Computed values

Q: What does HSE06 give for a Re$_{\mathrm{Ge}}$ center in diamond-cubic Ge (total magnetic moment 1 μB for q = 0 and 0 μB for q = -1) (remark: such values missed their lab check)?
A: The Franck–Condon energy E$_{FC}$ in final charge state 0, from the ground-state geometry of initial charge state -1 is 0.05 eV, the HR factor, q = 0, starting at the q = -1 geometry is 2.4, the energy of the effective phonon mode at charge 0, 1D configuration coordinate for the 0/-1 transition is 20 meV, the Franck–Condon energy E$_{FC}$ in final charge state -1, from the ground-state geometry of initial charge state 0 is 0.05 eV, the HR factor, q = -1, starting at the q = 0 geometry is 2.4 and the energy of the effective phonon mode at charge -1, 1D configuration coordinate for the 0/-1 transition is 21 meV.

Q: What does r2SCAN give for interstitial Ag in β-Si3N4 (P63/m) (net spin 0 μB at charge -1 and 1 μB at charge -2) (remark: one charge is never the lowest (negative U); from an extrapolated curve; such values missed their lab check)?
A: The Franck–Condon energy E$_{FC}$ in final charge state -2, from the ground-state geometry of initial charge state -1 is 2.18 eV.

Q: What does DD-r2SCAN give for Be on Si's site in alpha-quartz SiO2 (P3221) (net spin 1 μB at charge +1 and 0 μB at charge 0) (remark: the same atoms are lower as another defect; the spin is unsure; such values missed their lab check)?
A: The Franck–Condon energy E$_{FC}$ in final charge state +1, from the ground-state geometry of initial charge state 0 is 1.58 eV, the HR factor, q = +1, starting at the q = 0 geometry is 35, the energy of the effective phonon mode at charge +1, 1D configuration coordinate for the +1/0 transition is 39 meV, the Franck–Condon energy E$_{FC}$ in final charge state 0, from the ground-state geometry of initial charge state +1 is 1.78 eV, the HR factor, q = 0, starting at the q = +1 geometry is 35 and the energy of the effective phonon mode at charge 0, 1D configuration coordinate for the +1/0 transition is 44 meV.

Task: estimate the DD-r2SCAN result for P on C's site next to a vacancy of Si in 4H-SiC (P63mc) (on the hexagonal site of Si and the quasi-cubic site of C, net spin 1 μB at charge 0 and 0 μB at charge -1) (remark: the same atoms are lower as another defect; the spin is unsure; it has rearranged away from the named sites; such values missed their lab check).
Answer: Franck–Condon energy E$_{FC}$ in final charge state 0, from the ground-state geometry of initial charge state -1 1.86 eV

Q: What does HSE06 give for a Co$_{\mathrm{Si}}$ center in zinc-blende Si$_{0.5}$Ge$_{0.5}$ (#216) (chemically ordered alloy, total spin moment of 2 μ_B in the -1 charge state and 3 μ_B in the -2 charge state) (remark: such values missed their lab check)?
A: The Franck–Condon energy E$_{FC}$ in final charge state -1, from the ground-state geometry of initial charge state -2 is 0.08 eV, the HR factor, q = -1, starting at the q = -2 geometry is 5.1, the energy of the effective phonon mode at charge -1, 1D configuration coordinate for the -1/-2 transition is 15 meV, the Franck–Condon energy E$_{FC}$ in final charge state -2, from the ground-state geometry of initial charge state -1 is 0.09 eV, the HR factor, q = -2, starting at the q = -1 geometry is 5.7 and the energy of the effective phonon mode at charge -2, 1D configuration coordinate for the -1/-2 transition is 16 meV.

Task: estimate the r2SCAN result for the (Pt$_{\mathrm{Si}}$ + Sn$_{\mathrm{Si}}$) complex in diamond cubic Si (total magnetic moment 0 μB for q = 0 and 1 μB for q = -1) (remark: the spin is unsure; such values missed their lab check).
Answer: Franck–Condon energy E$_{FC}$ in final charge state 0, from the ground-state geometry of initial charge state -1 0.10 eV, HR factor, q = 0, starting at the q = -1 geometry 5.6, energy of the effective phonon mode at charge 0, 1D configuration coordinate for the 0/-1 transition 18 meV, Franck–Condon energy E$_{FC}$ in final charge state -1, from the ground-state geometry of initial charge state 0 0.09 eV, HR factor, q = -1, starting at the q = 0 geometry 5.0 and energy of the effective phonon mode at charge -1, 1D configuration coordinate for the 0/-1 transition 18 meV

Q: What does r2SCAN give for a Cu$_{\mathrm{Hf}}$ center in ordered Hf$_{0.5}$Zr$_{0.5}$O$_2$ (#7) (net magnetization 3 μB (q = +2), 4 μB (q = +1), metastable geometry for q = +1) (remark: the same atoms are lower as another defect; one charge is never the lowest (negative U); a lower electronic state was found; one charge would lose its carrier to a band; such values missed their lab check)?
A: The Franck–Condon energy E$_{FC}$ in final charge state +1, from the ground-state geometry of initial charge state +2 is 1.75 eV.

Task: estimate the DD-r2SCAN result for a H$_{\mathrm{i}}$ center in sapphire (Al$_2$O$_3$) (total magnetic moment 0 μB for q = +1 and 1 μB for q = 0) (remark: one charge is never the lowest (negative U); such values missed their lab check).
Answer: Franck–Condon energy E$_{FC}$ in final charge state +1, from the ground-state geometry of initial charge state 0 4.56 eV